[r2SCAN+rVV10] NiAgCu2 [R3m] (remark: doubtful: it includes the strain energy of another functional's geometry): E_form = 0.2 eV atom⁻¹
[HSE06] PdBiAs [P213] (remark: doubtful: it includes the strain energy of another functional's geometry): E_form = -0.3 eV atom⁻¹
[r2SCAN+SOC] Mg2La3Pt2AuIn [Amm2] (remark: doubtful: it includes the strain energy of another functional's geometry): E_form = -0.9 eV atom⁻¹
[r2SCAN+D3(BJ)] MoReS₃Te [#31]: E_form = -0.6 eV atom⁻¹
[r²SCAN] Hf₂Mo₃N₆Zr [#189]: E_form = -1.1 eV atom⁻¹
[optPBE-vdW] GaIn₅S₃Se₃ [#8], 2D sheet, number of layers: 1 (remark: doubtful: it includes the strain energy of another functional's geometry): E_form = -0.5 eV atom⁻¹
[HSE06] Ag₃Zn₂ [#12] (remark: doubtful: it includes the strain energy of another functional's geometry): E_form = 0.0 eV atom⁻¹
[PBEsol] BGe₂Mn₆ [#189]: E_form = -0.2 eV atom⁻¹